CsRbTlBi (space group Imm2) | HSE06 hybrid DFT (remark: doubtful: it includes the strain energy of another functional's geometry) | heat of formation -0.32 eV per atom
Co4Ag5Cu3 (space group P3m1) | PBEsol+SOC | density of states N(E) averaged over approximately EF ± 0.4 eV 0.756 states/eV per atom | highest spin magnetic moment among all atomic sites 1.752 μ_B | max. abs. orbital moment on a single atom 0.112 μ_B
BiIn3Se6 (space group P21/m), Hf substituting for Bi, 1 in 4 | MACE-MPA-0+D3(BJ) (machine-learned potential) | substitution energy E_sub -2.47 eV
BaSrLa2CoTe2O12 (space group R3) | DFT (PBEsol) | longitudinal acoustic velocity (polycrystalline average) 5.056 km/s | speed of sound (shear waves, polycrystal) 2.625 km/s | elastic-constant Debye temperature TD 370.0 K
(11-20)-oriented SrPdSb surface (space group P-6m2), film 11.3 angstroms in thickness | HISS+SOC | E_vac − EF 4.02 eV
ScZnIn (space group P63mc) | DFT (PBEsol) | heat of formation -0.43 eV per atom
(10-10)-oriented SrAu2In surface (space group P63/mmc), film 12.4 angstroms in thickness | WC (remark: doubtful: it includes the strain energy of another functional's geometry) | surface formation energy 1.09 J m⁻²
VMo3B4 (space group Pm) | DFT-LDA | density of states N(E) averaged over approximately EF ± 0.4 eV 0.520 states/eV per atom